Formula  Symmetry  Method  Speed of sound (shear waves, polycrystal) [km s⁻¹]  Debye characteristic temperature from elastic data [K]
Mn$_3$SnGe$_2$  P6/mmm, No. 191  PBEsol  3.390  449.9
Ta4Al3GaB4  Cm  MACE-MPA-0 (machine-learned potential)  3.325  473.7